First-principles data

Compound & Symmetry & Case & Theory & Remark & Result \\
\hline
NH$_2$/NH-terminated β-Si$_3$N$_4$(0001) with 6.0 NH$_2$ nm⁻² and 6.0 NH nm⁻² & - & surface N atom (bonded to 2 H and Si, and to Zr of the adsorbate; donating an H bond to N; level with the adsorbate-free surface's top heavy atom) beside intact adsorbed ZrCl4, coverage 0.67 per nm² & r2SCAN on r2SCAN+rVV10 geometries & - & ground-state QTAIM charge of N -1.66 e; Bader charge on N in the core-hole state, including the charge of the hole -1.48 e \\
α-cristobalite SiO2(101) with 2.4 OSiMe3 and 2.4 OH per nm² & - & N atom (in a molecule with no bond to the surface; bonded to 2 H and C; accepting an H bond from O, donating 2 H bonds to O) of intact adsorbed aniline, coverage 0.61 per nm² & r2SCAN on r2SCAN+rVV10 geometries & one of several forms of this termination & ground-state QTAIM charge of N -1.29 e; Bader charge on N in the core-hole state, including the charge of the hole -1.27 e; ΔN$_{Bader}$ of the adsorbate (core-hole state minus ground state, overestimates charge transfer) 0.13 \\
wurtzite aluminium nitride & P6$_3$mc & Al-site As (As$_\text{Al}$), charge -2 & DFT-r2SCAN & - & q$_{Bader}$(N) averaged over 2 atoms 2.0 Å from the defect center -2.12 e; q$_{Bader}$(N) for one atom 2.5 Å from the defect center -2.32 e; q$_{Bader}$(Al) for one atom 2.6 Å from the defect center 2.40 e; q$_{Bader}$(Al) for one atom 2.7 Å from the defect center 2.40 e; q$_{Bader}$(N) for one atom 2.9 Å from the defect center -2.32 e; q$_{Bader}$(Al) averaged over 2 atoms 2.9 Å from the defect center 2.39 e \\
H/Ru(0001) (1 ML, fcc hollow) & - & N atom (in C7H20NSi, which has no bond to the surface; bonded to H, 2 C and Si) of reacted SiMe3(NEt2) (turned into C7H20NSi (with H from the slab, with no bond to the surface)), coverage 0.99 per nm² & r2SCAN on r2SCAN+rVV10 geometries & other products may be lower & ground-state QTAIM charge of N -1.39 e \\
(111) surface of iridium with 25% of its fcc hollows occupied by oxygen in a 2×2 superstructure & - & N atom (bonded to N and O) of intact adsorbed N2O, coverage 0.98 per nm² & r2SCAN on r2SCAN+rVV10 geometries & at best metastable, as a reacted form is lower & ground-state QTAIM charge of N 0.06 e; Bader charge on N in the core-hole state, including the charge of the hole -0.36 e; ΔN$_{Bader}$ of the adsorbate (core-hole state minus ground state, overestimates charge transfer) 0.93 \\
clean GaN(10$\bar{1}$0) surface & - & surface N atom (bonded to H and 3 Ga; level with the adsorbate-free surface's top heavy atom) beside reacted acetic acid (split into C2H3O2 (on Ga) and H (on N)), coverage 1.01 per nm² & r2SCAN on r2SCAN+rVV10 geometries & other products may be lower & ground-state QTAIM charge of N -1.50 e; Bader charge on N in the core-hole state, including the charge of the hole -1.32 e \\
cubic nickel & Fm$\bar{3}$m & N–vacancy complex, ferromagnetic, N next to 5 Ni & RPBE & - & net Bader charge of nitrogen -0.95 e; volume of the N atom's Bader basin 8.6 Å³; local magnetic moment on N 0.02 μ_B; Δμ$_{tot}$ relative to the defect-free crystal -3.0 μ_B \\
surface-hydroxylated m-HfO$_2$($\bar{1}$11) (2.3 OH_t and 2.3 OH_br per nm²) & - & N atom (bonded to 2 N, and to Hf of the surface) of intact adsorbed benzotriazole, coverage 0.76 per nm² & r2SCAN on r2SCAN+rVV10 geometries & - & ground-state QTAIM charge of N -0.20 e; Bader charge on N in the core-hole state, including the charge of the hole -0.45 e; ΔN$_{Bader}$ of the adsorbate (core-hole state minus ground state, overestimates charge transfer) 0.14 \\